Simulation summary

Q: What does r2SCAN+rVV10 give for InKAs (C2/m)?
A: The hole effective mass along a direction 4° from [10−1] is 0.37 mₑ, the hole effective mass along a direction 24° from [101] is 1.6 mₑ and the m*<sub>h</sub>,b is 2.0 mₑ.

Q: What does r2SCAN+U+rVV10 give for MnBeK<sub>2</sub>Cl<sub>6</sub> (R32)?
A: The ab-plane hole mass is 2.5 mₑ.

Q: What does r2SCAN give for Cu3ZnW4O16 (P1)?
A: The hole effective mass at 8° from the a axis is 2.4 mₑ and the hole effective mass along a direction 7° from [1−1−1] is 19 mₑ.

Task: estimate the r2SCAN+rVV10 result for Li2AgNpCl8 (P-1).
Answer: hole effective mass along a direction 11° from [1−10] 4.5 mₑ, m<sub>h</sub>* (20° from c*) 11 mₑ and hole effective mass along a direction 18° from [110] 27 mₑ